Calculated properties

LaMnNiGe2 (I-4m2) by r2SCAN -> 400–700 nm absorption cross section per volume of a sphere in water in the small-particle limit 15 μm²/μm³, 700–1350 nm absorption cross section per volume of a sphere in water in the small-particle limit 6.4 μm²/μm³
RuNiY3 (Pmmn) by r2SCAN -> 400–700 nm absorption cross section per volume of a sphere in water in the small-particle limit 15 μm²/μm³, 700–1350 nm absorption cross section per volume of a sphere in water in the small-particle limit 4.8 μm²/μm³
InIrTi2 (P4/mmm) by r2SCAN -> 400–700 nm absorption cross section per volume of a sphere in water in the small-particle limit 10 μm²/μm³, 700–1350 nm absorption cross section per volume of a sphere in water in the small-particle limit 3.0 μm²/μm³
BiAu2Ca3 (P-3m1) by r2SCAN -> 400–700 nm absorption cross section per volume of a sphere in water in the small-particle limit 23 μm²/μm³, 700–1350 nm absorption cross section per volume of a sphere in water in the small-particle limit 5.1 μm²/μm³
Ga4AuPd (I41/amd) by r2SCAN -> 400–700 nm absorption cross section per volume of a sphere in water in the small-particle limit 14 μm²/μm³, 700–1350 nm absorption cross section per volume of a sphere in water in the small-particle limit 2.8 μm²/μm³
Ga4PtRh3 (I4/mmm) by r2SCAN -> 400–700 nm absorption cross section per volume of a sphere in water in the small-particle limit 18 μm²/μm³, 700–1350 nm absorption cross section per volume of a sphere in water in the small-particle limit 7.8 μm²/μm³
Hf4CTe5 (C2/m) by r2SCAN -> 400–700 nm absorption cross section per volume of a sphere in water in the small-particle limit 13 μm²/μm³, 700–1350 nm absorption cross section per volume of a sphere in water in the small-particle limit 7.3 μm²/μm³
ScYS (P3m1) by r2SCAN -> 400–700 nm absorption cross section per volume of a sphere in water in the small-particle limit 22 μm²/μm³, 700–1350 nm absorption cross section per volume of a sphere in water in the small-particle limit 8.8 μm²/μm³
GaNiBa (P21/c) by r2SCAN -> 400–700 nm absorption cross section per volume of a sphere in water in the small-particle limit 22 μm²/μm³, 700–1350 nm absorption cross section per volume of a sphere in water in the small-particle limit 6.9 μm²/μm³
BaIn2Al (Cmcm) by r2SCAN -> 400–700 nm absorption cross section per volume of a sphere in water in the small-particle limit 11 μm²/μm³, 700–1350 nm absorption cross section per volume of a sphere in water in the small-particle limit 4.7 μm²/μm³
ordered SrIr2Sn0.5Ge1.5 (P-4m2) by r2SCAN -> 400–700 nm absorption cross section per volume of a sphere in water in the small-particle limit 22 μm²/μm³, 700–1350 nm absorption cross section per volume of a sphere in water in the small-particle limit 5.4 μm²/μm³
InMnSc2 (P4/mmm) by r2SCAN -> 400–700 nm absorption cross section per volume of a sphere in water in the small-particle limit 17 μm²/μm³, 700–1350 nm absorption cross section per volume of a sphere in water in the small-particle limit 8.4 μm²/μm³
Pd9ScLa2 (P4/mmm) by r2SCAN -> 400–700 nm absorption cross section per volume of a sphere in water in the small-particle limit 9.2 μm²/μm³, 700–1350 nm absorption cross section per volume of a sphere in water in the small-particle limit 4.8 μm²/μm³
Ru7Zr4Ge6 (Im-3m) by r2SCAN -> 400–700 nm absorption cross section per volume of a sphere in water in the small-particle limit 8.4 μm²/μm³, 700–1350 nm absorption cross section per volume of a sphere in water in the small-particle limit 2.8 μm²/μm³
Al6Rh5Mg (Immm) by r2SCAN -> 400–700 nm absorption cross section per volume of a sphere in water in the small-particle limit 22 μm²/μm³, 700–1350 nm absorption cross section per volume of a sphere in water in the small-particle limit 5.6 μm²/μm³
Al2Zn5 (P4/mbm) by r2SCAN -> 400–700 nm absorption cross section per volume of a sphere in water in the small-particle limit 5.0 μm²/μm³, 700–1350 nm absorption cross section per volume of a sphere in water in the small-particle limit 1.4 μm²/μm³